CdAg2GeS2Te2 (#5) by TM -> atomic volume 26 Å3/atom
PtNb2 (#140) by r2SCAN meta-GGA -> resistivity ρ at 300 K 54 micro-ohm cm
Ti7In (Fm-3m) by DFT (PBEsol) (remark: without LO-TO splitting) -> highest Γ-point phonon frequency 234 cm⁻¹
CuAu-ordered Ga0.5Al0.5As (#115) by HSE06 hybrid DFT -> calculated band-gap energy 1.9 eV
AlGaIn2O6 (#187), at 20 GPa by DFT (PBEsol) -> frequency of the lowest Γ-point optical mode (negative values denote imaginary frequencies) 91.33 cm⁻¹
CuRh2W (#139) by r2SCAN meta-GGA -> D(E) averaged from about 0.2 eV below to about 0.2 eV above EF 0.420 states/eV per atom, ⟨vF⟩ 5.859 10⁵ m/s, ħω_p (directional average) 5.488 eV, ωp (basal plane) 4.948 eV, c-axis Drude plasma frequency 6.432 eV, ρ × λ (directional average) 10.30 10⁻¹⁶ Ω m²
InAl4P3Bi2 (#160) by DFT (PBEsol) -> K0 58 GPa
chalcopyrite ZnSiN2, at 5 GPa by CAM-B3LYP -> calculated direct band gap 8.019 eV